First-principles data

When CsBiMgSe3 (space group Cmcm) is calculated with DFT (r2SCAN), the electronic permittivity is 7.15.
We ran DFT (r2SCAN) on tetragonal Sm$_{2}$ScV$_{3}$O$_{12}$ (space group No. 141) and found that its electronic permittivity is 4.15, its lowest optical vibration is 66 cm⁻¹, its highest vibration at Γ, with the longitudinal shift is 981 cm⁻¹ and its width of negative permittivity between 770 and 1250 cm⁻¹ is 78 cm⁻¹.
We ran DFT (r2SCAN) on 3R-ZrCl$_{2}$ and found that its electronic permittivity is 8.84.
When monoclinic TlIF$_{4}$ (space group No. 12) is calculated with hybrid DFT (HSE06), the electronic permittivity is 2.49, the lowest optical vibration at Γ is 38 cm⁻¹ and the highest vibration at Γ, with the longitudinal shift is 529 cm⁻¹.
We ran DFT (r2SCAN) on rhombohedral Cs$_{4}$Cu$_{3}$Cd$_{5}$Sb$_{15}$ (space group No. 146) and found that its electronic permittivity is 15.04.
When CsSnS3 (space group P-1) is calculated with DFT (r2SCAN), the electronic permittivity is 4.68.
When Cu2CdGeS4 (space group Pc) is calculated with DFT (r2SCAN), the electronic permittivity is 7.99.
We ran DFT (r2SCAN) on Na2TeO4 (space group Imma) and found that its electronic permittivity is 2.80, its lowest optical vibration at Γ is 105 cm⁻¹, its highest vibration at Γ, with the longitudinal shift is 839 cm⁻¹, its lowest polar vibration is 124 cm⁻¹ and its static birefringence is 1.68.
When Sr(SeCN)2 (space group C2/c) is calculated with DFT (r2SCAN), the electronic permittivity is 3.58.
When orthorhombic YSeF (space group No. 63) is calculated with DFT (r2SCAN), the electronic permittivity is 5.18.
We ran DFT (r2SCAN) on trigonal AgScSe$_{2}$ (space group No. 164) and found that its electronic permittivity is 10.47.
We ran DFT (r2SCAN) on cubic LiSbSe$_{2}$ (space group No. 227) and found that its electronic permittivity is 12.21, its lowest optical vibration at Γ is -18 cm⁻¹ and its highest vibration at Γ, with the longitudinal shift is 265 cm⁻¹.
When tetragonal BaC$_{4}$O$_{4}$ (space group No. 140) is calculated with hybrid DFT (HSE06), the electronic permittivity is 3.01, the lowest optical vibration at Γ is 79 cm⁻¹ and the highest vibration at Γ, with the longitudinal shift is 1871 cm⁻¹.
We ran DFT (r2SCAN) on tetragonal KLiCdS$_{2}$ (space group No. 119) and found that its electronic permittivity is 4.11, its lowest optical vibration is 56 cm⁻¹, its highest vibration at Γ, with the longitudinal shift is 383 cm⁻¹ and its frequency of Li in step with its own copies is 324 cm⁻¹.
We ran DFT (r2SCAN) on rhombohedral CsSb(BO$_{3}$)$_{2}$ (space group No. 167) and found that its electronic permittivity is 2.78, its lowest optical vibration at Γ is 38 cm⁻¹ and its highest vibration at Γ, with the longitudinal shift is 1385 cm⁻¹.
When tetragonal KBr$_{2}$Cl (space group No. 123) is calculated with DFT (r2SCAN), the electronic permittivity is 3.53.